First-principles data

r2SCAN gives Sc5ZrC4 (space group C2/m) an elastic constant C11 of 263 GPa, an elastic constant C12 of 59.9 GPa, an elastic constant C13 of 48.9 GPa, an elastic constant C22 of 274 GPa, an elastic constant C23 of 52.0 GPa and an elastic constant C33 of 212 GPa.

r²SCAN+U gives FeSn₂V₃(PO₄)₆ (space group P1, #1) an elastic constant C45 of -0.5 GPa, an elastic constant C46 of 4.8 GPa and an elastic constant C56 of 4.5 GPa.